Within r2SCAN meta-GGA, a Zn atom (bonded to 4 O at 1.94 to 1.99 Å) in amorphous InGaZnO4 (defect-free, quenched sample 7) (remark: such values missed their lab check; a learned potential made the glass) is found to have a quadrupole coupling C_Q of ⁶⁷Zn of 17.4 MHz and a field-gradient asymmetry η of 0.64.